DFT-r2SCAN run on tetragonal BiHfZr in P4/nmm finished: mean interband ε2 from 800 to 2500 nm = 26
DFT-r2SCAN run on tetragonal CLa₂Sb₂Sc₂ in I4/mmm finished: mean interband ε2 from 800 to 2500 nm = 15
DFT-r2SCAN run on VFe6Ge in P4/mmm finished: mean interband ε2 from 800 to 2500 nm = 43
DFT-r2SCAN run on monoclinic Ba₂GeIn₂ in C2/m finished: mean interband ε2 from 800 to 2500 nm = 17